[PET-MAD-S 1.6 (machine-learned potential)] MoAl2 in Cmcm, No. 63, (001) facet, d_slab = 7.3 Å: surface energy = 2.34 J/m²
[DFT-r2SCAN] TiTaMo2 in P4mm, No. 99, (110) facet, d_slab = 8.9 Å: surface energy = 2.54 J/m²
[DFT (LDA)] FeCoNi3 in R3m, (11-20) surface, 6.1 Å film (remark: doubtful: it includes the strain energy of another functional's geometry): surface energy = 3.38 J/m²
[r2SCAN+SOC] Sr2AlGeP in P2_1/m, No. 11, (010) facet, d_slab = 16.9 Å (remark: doubtful: it includes the strain energy of another functional's geometry): surface energy = 0.91 J/m²
[DFT-r2SCAN] Sc6As5Se in C2/m, No. 12, (010) facet, d_slab = 11.5 Å: surface energy = 1.58 J/m²
[DFT (LDA)] Rb3TaSe2Po2 in Fmm2, (110) surface, 8.5 Å film: surface energy = 0.25 J/m²
[MS-PBEl] ThOsSi3 in I4mm, (100) surface, 10.5 Å film (remark: doubtful: it includes the strain energy of another functional's geometry): surface energy = 1.59 J/m²
[AM05] Zn2SiF8 in C2/m, No. 12, (100) facet, d_slab = 8.7 Å (remark: doubtful: it includes the strain energy of another functional's geometry): surface energy = 0.55 J/m²
[HISS] Mg2SiO4 (dimagnesium silicate) in Fddd, No. 70, (001) facet, d_slab = 10.8 Å (remark: doubtful: it includes the strain energy of another functional's geometry): surface energy = 1.25 J/m²
[DFT-PBEsol] TaFe2Pt in I-4m2, (100) surface, 3.7 Å film: surface energy = 2.90 J/m²
[HISS] Cu2Al in P-3m1, No. 164, (10-10) facet, d_slab = 3.6 Å (remark: doubtful: it includes the strain energy of another functional's geometry): surface energy = 1.63 J/m²
[DFT-r2SCAN] α-osmium tetraphosphide, (010) facet, d_slab = 9.3 Å: surface energy = 1.64 J/m²
[r2SCAN+SOC] SrMgAl4 in P6/mmm, (10-10) surface, 12.0 Å film: surface energy = 1.02 J/m²
[EAM (force field)] ZrTi4 in I4/m, No. 87, (100) facet, d_slab = 13.1 Å: surface energy = 1.59 J/m²
[AM05] MgCdHg3Te5 in Imm2, No. 44, (010) facet, d_slab = 6.9 Å (remark: doubtful: it includes the strain energy of another functional's geometry): surface energy = 0.26 J/m²
[r2SCAN+rVV10] SrMnTeO6 in P312, No. 149, (11-20) facet, d_slab = 10.2 Å (remark: doubtful: it includes the strain energy of another functional's geometry): surface energy = 1.48 J/m²
[DFT-PBEsol] Rb4HfTe4 in I-42m, No. 121, (110) facet, d_slab = 20.9 Å: surface energy = 0.20 J/m²
[DFT-r2SCAN] Mg2Sc3Ni2 in Cmmm, No. 65, (110) facet, d_slab = 10.8 Å (remark: doubtful): surface energy = 1.41 J/m²
[DFT-r2SCAN] CuInSn2 in P4/mmm, No. 123, (110) facet, d_slab = 9.1 Å: surface energy = 0.33 J/m²
[DFT-r2SCAN] ZrNiGe in P6_3mc, No. 186, (11-20) facet, d_slab = 8.1 Å: surface energy = 2.22 J/m²
[EAM (force field)] Au4Ag3 in Immm, No. 71, (001) facet, d_slab = 10.0 Å: surface energy = 1.33 J/m²
[MACE-MPA-0+D3(BJ) (machine-learned potential)] InGa4P5 in R3m, (11-20) surface, 7.8 Å film: surface energy = 0.89 J/m²
[N12] HfZr2MoC4 in R3m, (11-20) surface, 6.5 Å film (remark: doubtful: it includes the strain energy of another functional's geometry): surface energy = 3.12 J/m²
[MACE-MPA-0 (machine-learned potential)] Mg2RhSi in P63/mmc, (10-10) surface, 7.2 Å film: surface energy = 1.30 J/m²
[rev-vdW-DF2] CoPt2Ge4 in C2/m, No. 12, (110) facet, d_slab = 9.5 Å (remark: doubtful: it includes the strain energy of another functional's geometry): surface energy = 1.39 J/m²
[PET-MAD-S 1.6 (machine-learned potential)] ZrIrAs in P-6m2, No. 187, (11-20) facet, d_slab = 6.5 Å: surface energy = 1.61 J/m²
[DFT-PBEsol] Ba2Zn2O2SeTe in P3m1, (11-20) surface, 6.3 Å film: surface energy = 0.46 J/m²
[DFT-r2SCAN] HfTa4Si3 in I4/mcm, No. 140, (101) facet, d_slab = 4.5 Å: surface energy = 2.09 J/m²
[DFT-r2SCAN] V2Fe3Si in P6_3/mmc, No. 194, (10-10) facet, d_slab = 4.0 Å (remark: doubtful): surface energy = 2.78 J/m²
[PET-OMat-S (machine-learned potential)] Hf2TaSi2 in P4/mbm, No. 127, (100) facet, d_slab = 6.8 Å: surface energy = 2.51 J/m²
[DFT-HSE06] Ba2Zn2Al in C2/m, No. 12, (010) facet, d_slab = 7.4 Å (remark: doubtful: it includes the strain energy of another functional's geometry): surface energy = 0.49 J/m²
[DFT-r2SCAN] Mn2FePtNi2 in P4mm, (110) surface, 3.8 Å film: surface energy = 1.94 J/m²